Hf3Nb5Ru4 (I4/mmm) | N12 | volume 16.9 Å³/atom